Calculated properties

formula; symmetry; functional; result
Ca2CoRuO6; R-3; r2SCAN+rVV10; "mass density 5.25 g/cm^3; ΔE vs. competing phases 25 meV/atom; cohesive energy 5.45 eV atom⁻¹"
As₂Mn₂Na; P3̄m1; DFT (r2SCAN); "mass density 4.40 g/cm^3; ΔE vs. competing phases 59 meV/atom; cohesive energy 3.18 eV atom⁻¹; density of states at the Fermi level 0.29 per eV per atom"
CaZnAsH; P3m1; DFT-PBE; "mass density 4.35 g/cm^3; ΔE vs. competing phases -23 meV/atom; cohesive energy 2.71 eV atom⁻¹"
Ga₂O₁₂Te₂Zn₃; P1; DFT (r2SCAN); "mass density 5.83 g/cm^3; cohesive energy 4.07 eV atom⁻¹"